DFT results

Q: What does r²SCAN give for Mg2ZrRh2 in Cmmm?
A: The Zr quadrupolar coupling magnitude is 3.25 MHz, the highest-frequency Zr NQR line is 0.942 MHz, the zz component of the Rh electric-field-gradient tensor in its principal axis system is -2.99 ×10²¹ V/m² and the asymmetry parameter of the electric field gradient at Rh is 0.42.

Task: estimate the r²SCAN result for YCo2GeN in Cmcm, no. 63.
Answer: N quadrupolar coupling magnitude 0.232 MHz and highest-frequency N NQR line 0.224 MHz

Q: What does r²SCAN+rVV10 give for KH2SeI in Pmma, no. 51?
A: The H quadrupolar coupling magnitude is 0.107 MHz, the highest-frequency H NQR line is 0.084 MHz, the zz component of the Se electric-field-gradient tensor in its principal axis system is -46.2 ×10²¹ V/m², the asymmetry parameter of the electric field gradient at Se is 0.55, the zz component of the I electric-field-gradient tensor in its principal axis system is -1.90 ×10²¹ V/m² and the asymmetry parameter of the electric field gradient at I is 0.64.

Q: What does r²SCAN give for TiNi5Ga2 in I4/mmm, no. 139?
A: The Ga quadrupolar coupling magnitude is 16.5 MHz and the highest-frequency Ga NQR line is 8.24 MHz.

Q: What does r²SCAN give for Zr5ZnGe3 in P63/mcm, no. 193?
A: The Ge quadrupolar coupling magnitude is 21.4 MHz and the highest-frequency Ge NQR line is 3.28 MHz.

Q: What does r²SCAN give for Nb2Ge in I4/mcm, no. 140?
A: The Ge quadrupolar coupling magnitude is 61.9 MHz and the highest-frequency Ge NQR line is 10.3 MHz.

Q: What does r²SCAN+rVV10 give for KLiCeBr6 in P-31c, no. 163?
A: The Br quadrupolar coupling magnitude is 58.4 MHz and the highest-frequency Br NQR line is 30.8 MHz.

Q: What does r²SCAN give for CaGe2NbO7 in C2, no. 5?
A: The Ge quadrupolar coupling magnitude is 28.7 MHz, the highest-frequency Ge NQR line is 4.49 MHz, the zz component of the Nb electric-field-gradient tensor in its principal axis system is 5.45 ×10²¹ V/m², the asymmetry parameter of the electric field gradient at Nb is 0.01, the Nb quadrupolar coupling magnitude is 42.1 MHz and the highest-frequency Nb NQR line is 7.02 MHz.